Calculated properties

With optB88-vdW//rev-vdW-DF2, we obtain for dissociation of adsorbed Si2H6 into SiH3SiH2* and H* on Si-terminated MoSi2(112) (tetragonal phase) bearing 9.7 CO per nm² (slab area 1.24 × 10⁻¹⁴ cm² per cell) (remark: the same calculation in rev-vdW-DF2 missed its lab check on clean surfaces' barriers; the surface itself rearranges; the layer has a lower arrangement that the search missed; the layer rearranges into a higher form than its reference, and a lower one may exist; may include a further rebuilding of the surface; a lower path may have been missed; the top lies below the separated reactants or products) an activation barrier from the adsorbed reactant of 0.35 eV.

Calculations on the reaction Hf(N(CH3)2)2(NH3)* → Hf(HN(CH3)2)(N(CH3)2)(NH2)* on Hf/N-terminated HfN(100) with r2SCAN+rVV10//rev-vdW-DF2 (remark: the same calculation in rev-vdW-DF2 missed its lab check; further bonds break past the saddle) yield an activation barrier from the adsorbed reactant of 0.96 eV.

With rev-vdW-DF2, we obtain for the reaction Rh(acac)(cod)* → Rh(CH3C(O)CHC(CH2)O)(cod)* + H* on Rh(211) precovered with 5.6 CH3 per nm² (1.78 nm² cell, acac: acetylacetonate, cod: 1,5-cyclooctadiene) (remark: this method missed its lab check on clean surfaces' barriers) an activation barrier from the adsorbed reactant of 0.96 eV and an energy of the transition state relative to the gas-phase reactant of -0.01 eV.

With RPBE//rev-vdW-DF2, we obtain for the reaction SiCH3* → CH3* + Si* on Co/Si-terminated CoSi(100) precovered with 6.8 N per nm² (1.17 nm² cell) (remark: the surface itself rearranges; the layer rearranges into a lower form than its reference; the layer has a lower arrangement that the search missed; counts from the reactant's rearranged layer; may include a further rebuilding of the surface) an activation barrier from the adsorbed reactant of 1.14 eV.